Computed values

We ran r²SCAN+U on Mg2Cr2O7 (C2/m) and found that its field gradient Vzz (Mg) is 0.52 ×10²¹ V/m², its field gradient's asymmetry (Mg) is 0.67, its quadrupole coupling size (Mg) is 2.50 MHz, its highest NQR line (Mg) is 0.698 MHz, its field gradient Vzz (Cr) is -0.73 ×10²¹ V/m² and its field gradient's asymmetry (Cr) is 0.62.
When Ba3Ce2UAs6 (C2/m, monoclinic) is calculated with r²SCAN+rVV10, the sizes of spin moments (with spin-orbit coupling, Ce) is 0.63 μB and the sizes of spin moments (with spin-orbit coupling, U) is 1.48 μB.
When Mg8Pd2Zn (C2/m, monoclinic) is calculated with DFT (r2SCAN) (remark: metallic, and in good metals electrons carry most of the heat), the bulk over shear modulus is 2.10, the longitudinal sound speed is 4.88 km/s, the transverse sound speed is 2.63 km/s, the mean sound speed is 2.94 km/s, the Debye temperature is 328 K and the minimum lattice thermal conductivity is 0.79 W/(m K).
We ran r²SCAN+rVV10 on C11H24BrNO2 (P-1, triclinic) and found that its shear modulus is 4.9 GPa, its Young's modulus is 13.0 GPa, its Poisson ratio is 0.32, its density is 1.42 g/cm³, its hydrostatic bulk modulus is 11.3 GPa and its universal anisotropy index is 1.7.